* GeSb₂Te₄, atomically thin sheet: r²SCAN electron affinity 4.19 eV
* InCl, atomically thin sheet: LDA electron affinity 2.62 eV
* Sb2Te3, sheet: LDA electron affinity 4.43 eV
* CdBi₂Se₄, atomically thin sheet, with the lattice vectors of PbBi₂Se₄: PBE+SOC electron affinity 5.27 eV
* InSe, sheet: RPBE electron affinity 3.69 eV
* ScFeCl₆, atomically thin sheet: PBE electron affinity 6.50 eV
* ZrSnS₂Se₂, atomically thin sheet, +3% in-plane biaxial strain: PBE electron affinity 5.74 eV
* InI, atomically thin sheet, uniaxial strain of +1% in the sheet plane, transverse to the shortest primitive vector, no Poisson relaxation: HSE06 electron affinity 2.53 eV
* PtSe₂, atomically thin sheet: PBE electron affinity 4.38 eV
* GeSb₂Se₂Te₂, atomically thin sheet: HSE06 (remark: doubtful) electron affinity 4.79 eV
* InGaSeTe, atomically thin sheet: PBE (remark: doubtful) electron affinity 3.90 eV
* Pt₃SSe₅, atomically thin sheet: PBE (remark: doubtful) electron affinity 4.51 eV
* As₂S₃, atomically thin sheet, with the lattice vectors of As₂Se₃: PBE electron affinity 4.98 eV
* PtPI, atomically thin sheet, +2% in-plane biaxial strain: PBE (remark: doubtful) electron affinity 3.98 eV
* NaBiCl4, sheet: LDA electron affinity 5.02 eV
* GeS, sheet: PBEsol electron affinity 3.33 eV
* BiSbS₃, atomically thin sheet, +2.4% in-plane biaxial strain: PBE electron affinity 5.18 eV
* Hf₂SnS₆, atomically thin sheet: HSE06 electron affinity 5.23 eV
* ScSbSeTe₂, atomically thin sheet: PBE (remark: doubtful) electron affinity 4.78 eV
* CaH₂O₂, atomically thin sheet, +0.75% in-plane biaxial strain: LDA electron affinity 0.76 eV
* GeBiInTe₄, atomically thin sheet, -0.5% in-plane biaxial strain: PBE (remark: doubtful) electron affinity 4.47 eV
* PbO, atomically thin sheet: LDA electron affinity 2.33 eV
* ZrPtSe2Te2, sheet, +3% biaxial strain in its plane: WC (remark: doubtful) electron affinity 4.60 eV
* BiSb₃Se₃Te₃, atomically thin sheet: LDA (remark: doubtful) electron affinity 5.00 eV
* TlGaSSe, sheet: BLYP (remark: doubtful) electron affinity 4.70 eV
* MoSe₂, atomically thin sheet, +1% in-plane uniaxial strain perpendicular to the shortest lattice vector: PBE electron affinity 3.95 eV
* MoS₂, atomically thin sheet, uniaxially strained by -0.5% along a shortest lattice vector: PBE0@PBE electron affinity 3.59 eV
* Sn3PbS2Se2, sheet, +0.75% biaxial strain in its plane: PBEsol (remark: doubtful) electron affinity 3.42 eV
* InS, atomically thin sheet, -1% in-plane biaxial strain: rSCAN electron affinity 3.68 eV
* MnBiSbS4, sheet: PBE (remark: doubtful) electron affinity 4.77 eV
* MoSSe, sheet: PBE (remark: doubtful) electron affinity 4.44 eV
* SnSSe, sheet, +0.75% uniaxial strain in its plane, at right angles to a shortest lattice vector: HSE06@PBE electron affinity 5.17 eV